{"formula": "surface step [Al(C₂H₅)₂(acac)]_ads → [Al(C₂H₅)₂]_ads + [acac]_ads on the Al/Sc-terminated (111) facet of Al₃Sc", "case": "acac: acetylacetonate", "xc": "harmonic transition-state theory on RPBE//rev-vdW-DF2", "remark": "DFT didn't follow the whole path", "log10 k_b (s⁻¹ per site, unit coverages) at 300 °C": 2.3, "log10 of the reactive uptake coefficient per gas-surface collision at T = 300 °C": -17.5}
{"formula": "ZnInGaO₄", "sg": "R3m, no. 160", "case": "vanadium replacing In, ordered model, charge +2, no free-carrier scattering, 1e20 defects/cm³", "xc": "r2SCAN + T-matrix and Boltzmann transport", "remark": "this method missed its lab check on dopants that give free carriers; the defect's scattering is probably a little low; the change in the bonds probably reaches beyond the atoms calculated; the real, disordered material conducts heat much less well", "mean phonon scattering rate at 0.5 THz due solely to defect-induced IFC changes [ns⁻¹]": 0.065, "mean phonon scattering rate at 1 THz due solely to defect-induced IFC changes [ns⁻¹]": 0.86, "mean phonon scattering rate at 1.5 THz due solely to defect-induced IFC changes [ns⁻¹]": 5.0, "mean phonon scattering rate at 2 THz due solely to defect-induced IFC changes [ns⁻¹]": 18, "mean phonon scattering rate at 3 THz due solely to defect-induced IFC changes [ns⁻¹]": 95, "mean phonon scattering rate at 4 THz due solely to defect-induced IFC changes [ns⁻¹]": 96}